formula & space group & method & bulk modulus B0 [GPa] \\
\hline
MnTiAsBi & P3m1 & MACE-MPA-0 (machine-learned potential) & 68 \\
PtRu3Ge2Si2 & Amm2 & MACE-MPA-0 (machine-learned potential) & 170 \\
Sr2HfPbO6 & Fm-3m & MACE-MPA-0+D3(BJ) (machine-learned potential) & 147 \\
CrMnTe2 & Pnnm & PET-OMat-S (machine-learned potential) & 42 \\